Calculated properties

formula; case; functional; remark; result
Si(111):H with one H per top Si; "etch step (*Si)2SiF2 + HF(g) + H2O(g) → (*Si)SiF3 + *SiH + H2O(g) (HF breaking the Si-Si back bond, with H2O as the proton's relay; once the site has reacted with 1 HF), 1.15 nm² slab cell"; r²SCAN+rVV10; -; "interatomic Si-F distance in the activated complex (bond made by the reaction) 1.65 Å; interatomic O-H distance in the activated complex (bond made by the reaction) 0.97 Å; interatomic Si-H distance in the activated complex (bond made by the reaction) 1.80 Å; interatomic F-H distance in the activated complex (bond cleaved by the reaction) 2.11 Å; interatomic O-H distance in the activated complex (bond cleaved by the reaction) 1.27 Å; Si-Si distance at the transition state, a bond that the reaction breaks 2.98 Å"
amorphous SiO₂ surface bearing 4.1 OH per square nanometre; etch step (*O)2SiF(OH) + HF(g) + H2O(g) → (*O)2SiF2 + H2O(g) + H2O(g) (HF replacing OH, with H2O as the proton's relay), initial bond lengths at one Si site: Si–F 1.59 Å, Si–O 1.59, 1.61, 1.63 Å, cell area 1.45 nm²; r²SCAN+rVV10; "one patch of a glass that a learned potential made; one site of one small amorphous model; the reference surface relaxed to a lower form; the saddle covers only part of the step; the surface is metastable, as it has a lower form"; "interatomic Si-F distance in the activated complex (bond made by the reaction) 1.82 Å; O-H distance at the transition state (a bond that the reaction forms, shorter of two) 1.07 Å; O-H distance at the transition state (a bond that the reaction forms, longer of two) 1.65 Å; interatomic F-H distance in the activated complex (bond cleaved by the reaction) 1.33 Å; interatomic O-H distance in the activated complex (bond cleaved by the reaction) 1.02 Å; interatomic Si-O distance in the activated complex (bond cleaved by the reaction) 1.66 Å"